Computed values

When the (11-20) surface of In2PAs in P3m1 (8.4 Å film) is calculated with revPBE, the ionization energy is 5.07 eV.
When the As1 Ga5 P4(11-20) surface in R3m, #160 (5.9 Å thick) is calculated with DFT-PBE, the ionization energy is 5.33 eV.
We ran DFT-PBEsol on a neutral Ge vacancy (site 1 of 4) in SiGe in R3m (32-atom cell, Ge-rich) (remark: doubtful) and found that its formation energy is 3.02 eV.
We ran PET-OMat-S (machine-learned potential) on Ni3 Pd1 in P4/mmm, #123 and found that its formation energy is 0.03 eV/atom.
We ran r²SCAN+D3(BJ)-ATM+SOC on the Ta1 Zr1(010) surface in Cmmm, #65 (14.3 Å thick) and found that its density of states at the Fermi level is 1.458 states/eV per atom.
We ran DFT (LDA) on the Al2 Ni1 Ta1(100) surface in I-4m2, #119 (7.5 Å thick) and found that its density of states within about 0.2 eV of the Fermi level is 0.772 states/eV per atom.
We ran WC on a neutral As-on-Se antisite (site 3 of 3) in Ni4As3Se5 in R3 (24-atom cell, from the pure elements) (remark: doubtful: it includes the strain energy of another functional's geometry) and found that its formation energy is -0.22 eV.
We ran DFT-PBE on the Be1 Hg2 Te5 Zn2(11-20) surface in R3m, #160 (8.8 Å thick) and found that its ionization energy is 5.16 eV.
We ran DFT-PBEsol on ReRu in P3m1 and found that its lattice constant a is 2.726 Å and its lattice constant c is 21.66 Å.
We ran DFT-PBEsol on a neutral Mn vacancy in C15 ZrMn2 in Fd-3m (24-atom cell, Zr-rich) and found that its formation energy is 2.46 eV.
We ran DFT-r2SCAN on selenium at the nitrogen position (next to 4 Hf and 2 Nb) in Hf3 N4 Nb1 in Pm-3m, #221 (doped with 25% selenium) and found that its density of states within about 0.4 eV of the Fermi level is 0.426 states/eV per atom.
We ran SCAN on GaSc2Al3N6 in Amm2 and found that its calculated widest gap near the Fermi level is 2.137 eV and its calculated gap between filled and empty levels is 2.137 eV.